First-principles data

Ba-Mg-Au-Ga compound Ba2MgAu3Ga4 in P-4m2; DFT-r2SCAN; nearest-neighbour Au–Ga distance: 2.66 Å; nearest-neighbour Mg–Ga distance: 2.74 Å; nearest-neighbour Ba–Ga distance: 3.52 Å
CaMg14CrO16 in Pmmm; r2SCAN+U; 300 K effective density of valence-band states N_V: 3e+20 cm^-3; VB1–VB2 splitting in the spin channel of the VBM: 1.54 eV
VCoRuRh in Pmmm; DFT-r2SCAN; mean local plus induced spin moment per Co atom: 1.31 Bohr magnetons
Ba3SeS2 in Immm; r2SCAN+rVV10; nearest-neighbour Ba–S distance: 3.19 Å; nearest-neighbour Ba–Se distance: 3.24 Å